DFT results

Within r2SCAN molecular dynamics, the recoil ejection of TiO2 from the surface of TiN(100) with O on N sites, 2.8 per nm², starting from the bare surface (TiO2 (bridging ligands included) given a 16.18 eV kick normal to and out of the surface, 3 Ti-N and 8 O-Ti bonds to the surface, Ti lying 0.22 Å below the top atom, 0.71 nm² lateral cell, 0 K, one MD run) is found to have a strongest force attracting the TiO2 species back towards the surface of 6.26 eV/Å, a Δz(TiO2) at peak force of 1.54 Å, a polar angle of the TiO2 flight direction upon escape from the surface of 24 deg, an in-plane COM kinetic energy of the outgoing TiO2 as it escapes the surface of 0.13 eV, an internal kinetic energy of TiO2 at the moment of escape of 2.99 eV and a kinetic energy E_k of the slab as the TiO2 comes free of the surface of 1.17 eV.